C28H12F2I2N4S12 (space group P-1) | r2SCAN+rVV10 | magnetic moment: 0.01 μB/atom
tetragonal hafnium cobalt zinc boride (Hf2Co5ZnB2) (space group P4/mbm) | DFT-r2SCAN | magnetic moment: 0.00 μB/atom
trigonal intermetallic Zr3Co8Ga (space group P3m1) | DFT-r2SCAN | magnetic moment: 0.00 μB/atom
tetragonal intermetallic HfVPd6 (space group P4/mmm) | DFT-r2SCAN | magnetic moment: 0.20 μB/atom
trigonal nickel selenide (Ni2Se3) (space group P-31c) | DFT-r2SCAN | magnetic moment: 0.06 μB/atom
rhombohedral ytterbium plutonium oxide (YbPuO4) (space group R-3m) | DFT-r2SCAN | magnetic moment: 0.33 μB/atom
monoclinic lithium cerium zirconium sulfide (Li3Ce2ZrS6) (space group C2/m) | DFT-r2SCAN | magnetic moment: 0.00 μB/atom
orthorhombic vanadium cobalt boride (VCoB) (space group Pmma) | DFT-r2SCAN | magnetic moment: 0.51 μB/atom